| crystal | space group | case | method | remark | surface energy [J/m²] |
|---|---|---|---|---|---|
| YCoSb2 | P4/nmm | (101) surface, 7.8 Å film | GGA-PBEsol | - | 0.96 |
| VPdAu | I4mm | (110) surface, 3.9 Å film | r²SCAN | doubtful | 1.55 |
| CdHg$_2$STe$_2$ (100) | Imm2, orthorhombic | film 4.5 angstroms in thickness | GGA-PBEsol | - | 0.19 |
| K$_2$PbSnAs$_2$ (11$\bar{2}$0) | P3m1, trigonal | film 10.5 angstroms in thickness | TM | doubtful: it includes the strain energy of another functional's geometry | 0.50 |
| Zr$_3$C (11$\bar{2}$0) | R$\bar{3}$m, rhombohedral | film 6.5 angstroms in thickness | r²SCAN | - | 2.09 |
| HoH2O2Cl | P21/m | (010) surface, 3.6 Å film | PBEsol+SOC | - | 0.32 |
| Fr$_2$TlAlF$_6$ (110) | Fm$\bar{3}$m, cubic | film 12.9 angstroms in thickness | PET-MAD-S 1.6 (machine-learned potential) | - | 0.29 |
| VPt3 | P21/m | (100) surface, 9.4 Å film | GGA-PBEsol | - | 2.15 |
| ReGaSi (110) | P4/nmm, tetragonal | film 9.0 angstroms in thickness | vdW-DF-C09 | doubtful: it includes the strain energy of another functional's geometry | 2.48 |
| SrV$_3$O$_8$ (110) | C2/m, monoclinic | film 4.7 angstroms in thickness | r²SCAN | - | 0.46 |
| CoPt$_4$ (10$\bar{1}$1) | R$\bar{3}$m, rhombohedral | film 7.1 angstroms in thickness | PET-OMat-S (machine-learned potential) | - | 2.18 |
| RuRhPtAl3 | Amm2 | (010) surface, 4.2 Å film | HSEsol | doubtful: it includes the strain energy of another functional's geometry | 2.50 |